Simulation summary

Q: What does LDA give for Mo3 V1 (Fm-3m) (under 2.5 GPa pressure)?
A: The 589 nm reflectivity is 61.89 %, the RI at 589 nm is 4.024, the extinction coefficient k at 589 nm is 4.123, the RI at 193 nm is 0.684 and the extinction coefficient k at 193 nm is 2.988.

Task: estimate the HSE06 result for Br2 Pb3 Te2 (C2/m) (+1.5% equibiaxial strain in (001), other strain components zero).
Answer: threshold energy for strong absorption (10 per micrometer) 2.188 eV, 589 nm reflectivity 36.98 %, RI at 589 nm 4.083, extinction coefficient k at 589 nm 0.279, RI at 193 nm 0.863 and extinction coefficient k at 193 nm 1.268